Simulation summary

transition-state theory on HSE06-D3(BJ)//r²SCAN+rVV10 gives the etch step (*NH)(*O)2SiF + HF(g) + NH3(g) → (*O)2SiF2···*NH2 + NH3(g) (HF adding across the Si-N back bond, with NH3 as the proton's relay; NH in place of one of the site's O neighbours) on OH-covered SiO2 (101) surface (α-cristobalite model) with 4.9 (Si-O)3Si-OH groups per nm² (1.63 nm^2 surface supercell) (remark: r2SCAN+rVV10 missed its lab check on barriers; a higher saddle may lie on the way; the products lie above the transition state; the saddle covers only a later part of the step) a log10 k_ads→TS (s⁻¹) at 25 °C, adsorbed state as reactant of 2.6, a log10 k_ads→TS (s⁻¹) at 250 °C, adsorbed state as reactant of 6.9 and a log10 k_ads→TS (s⁻¹) at 600 °C, adsorbed state as reactant of 9.2.